First-principles data

Within optB88-vdW, a ruthenium atom occupying an iridium lattice site (Ru(Ir)) in AlGaIr2Ca2 (No. 15) (1 out of 8) (remark: doubtful: it includes the strain energy of another functional's geometry) is found to have a substitution energy of 1.1 eV.
Within r2SCAN+D3(BJ), ordered In0.5Al0.5Sb (No. 8) is found to have a near-Fermi-level density of states (DOS, window half-width ≈ 0.2 eV) of 0.396 states/eV per atom.